Computed values

an O vacancy with added H near the interface of amorphous HfO2 on amorphous In2O3 (0.0 Å into the amorphous HfO2 from interface 1) was studied in HISS (remark: one site in one model; shallow levels aren't counted; the passivant doesn't stay bonded at the defect; includes a wider rearrangement of the stack; its depth differs with its charge), where its stable charge state q for any E_F in the a-In2O3 gap equals 3 e.